Computed values

According to WC, CuCrTe₂ in R3̄m (pressurized to 8 GPa) has a density of states within about 0.2 eV of the Fermi level of 0.424 states/eV per atom, a mean Fermi velocity of 4.698 10⁵ m/s, a spin polarisation near the Fermi level of -16.39 % and a largest spin moment on one atom of 2.135 μB.

At the sX-LDA level, Ir₅Cu in P4/mmm shows a calculated band gap of 0.00 eV.